Computed values

Calculations on the (1 0 0) surface of BaMg2Si2 in I4/mmm (13.8 Å thick) with vdW-DF-cx (remark: doubtful: it includes the strain energy of another functional's geometry) yield a surface energy of 1.13 J/m^2. Calculations on the (1 0 0) surface of YPdAs2 in P4/nmm (12.0 Å thick) with HSE12s (remark: doubtful: it includes the strain energy of another functional's geometry) yield a surface energy of 1.00 J/m^2.